According to PBEsol, Al substituting for Si (next to 4 Si and 8 Ti) in Ti4Si3Ge in Fmmm (16.7% Al) has a DOS within ~0.4 eV of E<sub>F</sub> of 0.612 states/eV per atom.